DFT results

formula; symmetry; system; theory; directionally averaged tensile surface stress [N/m]
(010)-oriented FePS surface; No. 14; terminated by PS over 2 Fe; r2SCAN; 0.1
(100)-oriented ZrNiSi surface; No. 62; terminated by a half layer of Zr over a half layer of Zr and Ni; r2SCAN; 1.8
(110)-oriented Au2TiAl surface; No. 225; terminated by Au2TiAl over Au2TiAl; r2SCAN; 3.0
BaSn2S4; Pnma; (100) surface, ending in Ba over 2 S; r2SCAN+rVV10; -0.9
(10-12)-oriented BaZnSi surface; No. 194; terminated by ZnSi over 2 Ba; r2SCAN; 0.3
(100)-oriented CuPtPSe2 surface; No. 36; terminated by CuPtPSe2 over CuPtPSe2; r2SCAN; 0.1
Y5Co5Ga; Cmcm; (010) surface, ending in 3 Y over 2 Co; r2SCAN; 1.7
(001)-oriented NdAg2Ge2 surface; No. 139; terminated by a half layer of Ag over Ge; r2SCAN; 0.1
zinc-blende CdSe; F-43m; (100) surface, ending in half a plane of Cd over Se; r2SCAN+rVV10; 0.1
D022 VNi3; I4/mmm; (101) surface, ending in half a plane of Ni over Ni and V; r2SCAN; 2.6
(100)-oriented Tutton salt Tl2Cu(SeO4)2·6H2O surface; -; terminated by 2 O over Tl; r2SCAN; 0.1
(210)-oriented rocksalt lead telluride surface; -; terminated by PbTe over PbTe; r2SCAN+rVV10; 0.2
URhIn; P-62m; (10-10) surface, ending in U over Rh; r2SCAN; 1.7
(10-11)-oriented kagome iron germanide surface; -; terminated by a half layer of Fe over Ge; r2SCAN; 1.2
vanadium pentoxide (V2O5); No. 62; (011) surface, terminated by O over V; r2SCAN+rVV10; -0.6
(110)-oriented AuCu3-type ScIn3 surface; No. 221; terminated by a half layer of In over ScIn; r2SCAN; 1.5